Simulation summary

compound, symmetry, system, functional, remark, result
Sr2CaRuO6, I4/m, (001)-plane biaxial strain: -1.6%, DFT (r2SCAN), -, "density of states within about 0.2 eV of the Fermi level 0.259 states/eV per atom; spin polarisation near the Fermi level 99.98 %; largest spin moment on one atom 1.187 μB; energy relative to the unstrained cell 4.468 meV/atom; mean in-plane stress, positive in tension -3.563 GPa"
Sc4RuPd2Zn, R-3m, -, r2SCAN+rVV10, -, density of states within about 0.2 eV of the Fermi level 0.526 states/eV per atom
uranium arsenide (UAs), Pm-3m, -, DFT-LDA, -, density of states within about 0.2 eV of the Fermi level 2.899 states/eV per atom; mean Fermi velocity 1.424 10⁵ m/s; spin polarisation near the Fermi level 75.96 %; shear modulus (Hill average) 32.84 GPa; Young's modulus (Hill average) 90.13 GPa; elastic constant C11 175.9 GPa
W2N3I3, Pm, -, r2SCAN+rVV10, doubtful, density of states within about 0.2 eV of the Fermi level 0.277 states/eV per atom
Ca2Co2CuO5, Amm2, (001)-plane biaxial strain: +2%, DFT (r2SCAN), "doubtful: the run may have ended in a false, metastable or unconverged electronic or spin state", "density of states within about 0.2 eV of the Fermi level 0.405 states/eV per atom; spin polarisation near the Fermi level -69.39 %; largest spin moment on one atom 2.298 μB; energy relative to the unstrained cell 14.77 meV/atom; mean in-plane stress, positive in tension 1.349 GPa"
AuGaSTe, P3m1, -, HSE06+D3(BJ), -, density of states within about 0.2 eV of the Fermi level 0.263 states/eV per atom
CrRu4, I4/m, -, WC, -, density of states within about 0.2 eV of the Fermi level 1.226 states/eV per atom
Cr2TaMoC4, Pmm2, "+1.5% uniaxial deformation along [010], cell otherwise fixed", DFT (r2SCAN), -, "density of states within about 0.2 eV of the Fermi level 0.482 states/eV per atom; energy relative to the unstrained cell 5.175 meV/atom; uniaxial stress, positive in tension 11.53 GPa"
Ir3Ni2Cu, P4mm, -, DFT (PBEsol), -, density of states within about 0.2 eV of the Fermi level 1.437 states/eV per atom
Ba2PtCuSb2, P-6m2, (0001)-plane biaxial strain: +1.5%, TASK, -, density of states within about 0.2 eV of the Fermi level 0.421 states/eV per atom
AuHg4, I4/mmm, in the unit cell of AuAg4, DFT (PBEsol), -, density of states within about 0.2 eV of the Fermi level 0.336 states/eV per atom
CdGeN2, R-3m, -, DFT-LDA, -, density of states within about 0.2 eV of the Fermi level 0.179 states/eV per atom; mean Fermi velocity 2.599 10⁵ m/s
In2AlF6, C2/m, -, DFT-LDA, -, density of states within about 0.2 eV of the Fermi level 0.060 states/eV per atom
body-centered cubic aluminum, -, 2.5 GPa, AM05, -, density of states within about 0.2 eV of the Fermi level 0.404 states/eV per atom; mean Fermi velocity 15.96 10⁵ m/s
W2Co3PtNi2, Pmm2, -0.75% uniaxial strain along [001], DFT (PBEsol), -, "density of states within about 0.2 eV of the Fermi level 0.797 states/eV per atom; energy relative to the unstrained cell 0.630 meV/atom; uniaxial stress, positive in tension -2.059 GPa"
Ga3AlN2As2, Pm, (001)-plane biaxial strain: +2%, vdW-DF-cx, -, density of states within about 0.2 eV of the Fermi level 0.027 states/eV per atom